First-principles data

Task: estimate the TASK result for N_O near the a-HfO2/a-InGaZn4O7 interface (2.8 Å from interface 2 in a-HfO2, coordinated by 3 Hf and 1 Zn) (remark: one site in one model; shallow levels aren't counted; includes a wider rearrangement of the stack; a more oxidized form may be more stable).
Answer: q(E_F = E_VBM), a-InGaZn4O7 5 e and thermodynamically stable charge state for E_F at the a-InGaZn4O7 CBM -1 e